DFT results

* rhombohedral Sb2Te3(0001) with a TiSi2(010) [Cmcm] overlayer: r2SCAN+rVV10 (remark: this method failed a lab check: work of separation) work of separation (WoS) 1.20 J/m2
* Ag3Sb on AlGaN2(000-1): DFT-r2SCAN interfacial energy σ 1.91 J/m2
* α-FeSi2 on CdSe(0001): DFT-r2SCAN interfacial energy σ 1.59 J/m2
* tetragonal Pb2ZrTiO6(110) [perovskite (100)] with a cubic Ir(100) overlayer: r2SCAN+rVV10 shortest interatomic distance across the interface 2.07 Å, dipole-induced potential shift at the interface 1.31 eV